Calculated properties

Hg₂CdZnS₄ (#111) by r²SCAN+rVV10 -> modulus of rigidity 18 GPa, modulus of elasticity 49 GPa
Li2IrH3 (Immm) by DFT-PBEsol -> calculated density 7.43 g cm⁻³, decomposition energy ΔEd (compound minus competing phases) 69 meV atom⁻¹, density of states at the Fermi level 0.13 per eV per atom
CaMg2(PO4)2 (P-3) by DFT-r2SCAN -> compression modulus 90 GPa
Ca₂Ni₃O₈ (#12) by r²SCAN+U -> magnetic moment 0.0 μB per atom
Zr₅Al₂AsN (#15) by DFT-r2SCAN -> magnetic moment 0.0 μB per atom
Ag₆TlSe (#63) by r²SCAN+rVV10 -> compression modulus 62 GPa
TiMoS₄ (#164), temperature: 300, bands: hse06 by Boltzmann transport at a constant relaxation time (r²SCAN's bands fitted to HSE06's, with spin-orbit coupling) -> Seebeck coefficient α (no doping, 300 K) -21 μV K⁻¹
VCrB2 (Amm2) by DFT-r2SCAN -> magnetic moment 0.0 μB per atom
Mg4V2O9 (P-3c1) by DFT-HSE06 -> κL along a at 300 K (HSE06, BTE) 4.70 W m-1 K-1, lattice thermal conductivity along the b axis at 300 K from the Boltzmann transport equation with HSE06 4.70 W m-1 K-1, κL,c (300 K, BTE, HSE06) 5.36 W m-1 K-1, phonon MFP at 50% of cumulative κL at 300 K from the HSE06 Boltzmann transport equation 23.7 nm, average isotopically pure lattice thermal conductivity at 300 K (BTE, HSE06) 4.94 W m-1 K-1, 4-phonon scattering normalised by total scattering for heat-transporting modes at 300 K (phonon Boltzmann equation, HSE06 hybrid DFT) 11.1 %
Ho3AsSeS (P3m1) by r²SCAN+rVV10 -> atomic volume 22 Å³ per atom
Se₁₁S (#3) by r²SCAN+rVV10 -> calculated density 4.67 g cm⁻³, decomposition energy ΔEd (compound minus competing phases) 10 meV atom⁻¹, cohesion energy 2.72 eV/atom
InSb3O6 (P21/c) by r²SCAN+rVV10 -> magnetic moment 0.0 μB per atom